DFT results

intermetallic Y<sub>3</sub>CoNi<sub>2</sub> [P4/mmm, tetragonal]
functional: DFT-r2SCAN
volume: 19.2 Å³/atom

intermetallic FePt<sub>4</sub>Cu<sub>3</sub> [P4/mmm, tetragonal]
functional: DFT-r2SCAN
volume: 13.6 Å³/atom

AgCl<sub>6</sub>Te [C2/m, monoclinic]
functional: r2SCAN+rVV10
volume: 25.7 Å³/atom

intermetallic Sr<sub>2</sub>Mg<sub>12</sub>Sn<sub>7</sub> [P-6, hexagonal]
functional: DFT-r2SCAN
volume: 25.5 Å³/atom